titanium monoaluminide (P4/mmm, No. 123), free-standing 0.85 nm diameter [100] nanowire, indices of the four-atom cell, 14 atoms per repeat, as Al7Ti7 | PBEsol on rescaled r2SCAN geometries (remark: not checked against measurements) | excess energy over the bulk crystal (0 K): 1.096 eV/atom | excess energy per nominal surface area (0 K): 2.35 J/m²
aluminium (Fm-3m, No. 225), free-standing 0.8 nm thick (100) film, 4 atomic layers | RPBE on rescaled r2SCAN geometries (remark: not checked against measurements) | excess energy over the bulk crystal (0 K): 0.225 eV/atom | excess energy per nominal surface area (0 K): 0.87 J/m²
tantalum(III) nitride (P-6m2, No. 187), free-standing 0.43 nm thick (0001) film, 3 atomic layers, both faces Ta-terminated | RPBE on rescaled r2SCAN geometries (remark: not checked against measurements) | excess energy over the bulk crystal (0 K, surplus atoms referred to Ta metal): 0.920 eV/atom | excess energy per nominal surface area (0 K, surplus atoms referred to Ta metal): 2.91 J/m²
ruthenium monosilicide (Pm-3m, No. 221), free-standing 0.47 nm diameter [100] nanowire, 4 atoms per repeat, as Ru2Si2 | DFT-r2SCAN (remark: not checked against measurements) | excess energy over the bulk crystal (0 K): 1.747 eV/atom | excess energy per nominal surface area (0 K): 2.63 J/m²
CoSi2 (Fm-3m), free-standing 2.97 nm thick (111) film, 29 atomic layers, both faces Si-terminated and cut 1.53 Å above the next Si layer | PBEsol on rescaled r2SCAN geometries (remark: not checked against measurements) | excess energy over the bulk crystal (0 K, surplus atoms referred to diamond Si): 0.101 eV/atom | excess energy per nominal surface area (0 K, surplus atoms referred to diamond Si): 1.92 J/m²
iridium (Fm-3m, No. 225), free-standing 2.32 nm thick (110) film, 17 atomic layers | RPBE on rescaled r2SCAN geometries (remark: not checked against measurements) | excess energy over the bulk crystal (0 K): 0.206 eV/atom | excess energy per nominal surface area (0 K): 2.62 J/m²